Ge2Si (space group C2/m, monoclinic), at 4 GPa / GFN1-xTB (tight binding) / volume 22.4 Å³/atom
TiPtSi (space group F-43m, cubic), -0.5% uniaxial strain along [001] / DFT-PBE / static dielectric constant 23.4
PbSnSTe (space group R3m, rhombohedral), at 0.5 GPa / DFT-PBE / computed band gap 0.18 eV
delafossite CuInO2, +2.25% biaxial strain in the (11-20) plane / DFT-PBE / energy relative to the unstrained cell 10.80 meV/atom / mean in-plane stress, positive in tension 5.184 GPa
Li2LuInI6 (space group Fm-3m) / DFT-PBE / density 3.619 g/cm³ / mean distance to the nearest neighbour 3.287 Å / lattice constant a 12.50 Å / mean distance from the Lu site to its 6 nearest neighbours 2.962 Å
PbCdSeTe (space group R3m, rhombohedral), -1.5% biaxial strain in the (0001) plane, other dimensions held / DFT-PBE / energy relative to the unstrained cell 4.874 meV/atom / mean in-plane stress, positive in tension -1.741 GPa
Al3B5N4P4 (space group Cm) / DFT-r2SCAN (remark: doubtful: the average over energy may be far from the value at the Fermi level itself, and can even change the other way) / density of states within about 0.4 eV of the Fermi level 0.124 states/eV per atom
NbNi2Zn (space group P4/mmm) / DFT-PBEsol / formation energy -0.25 eV/atom
Ga3PAsSb (space group Imm2, orthorhombic) / B3LYP / computed smallest direct gap 1.106 eV
Tl2CoP2O7 (space group P-421m, tetragonal) / DFT-r2SCAN / largest spin moment on one atom 2.690 μB
InGa3O6 (space group R3, rhombohedral), +1.2% uniaxial strain along [0001] / DFT-PBE / energy relative to the unstrained cell 1.098 meV/atom / uniaxial stress, positive in tension 2.713 GPa
AlInGa2O6 (space group Cm, monoclinic) / DFT-PBE / formation energy -1.98 eV/atom
La2RuCuSb4 (space group P-4m2, tetragonal), +1% biaxial strain in the (100) plane, other dimensions held / DFT-PBEsol / density of states within about 0.2 eV of the Fermi level 0.748 states/eV per atom / largest spin moment on one atom 0.000 μB
Co3S4 (space group Fd-3m, cubic) / LAK / density of states within about 0.4 eV of the Fermi level 0.687 states/eV per atom
V2S2SeTe (space group P3m1), on the lattice of Mo2S2SeTe / DFT-PBE / magnetic moment 0.30 μB/atom
CoFe4 (space group Fmmm, orthorhombic) / MEAM (force field) / volume 11.6 Å³/atom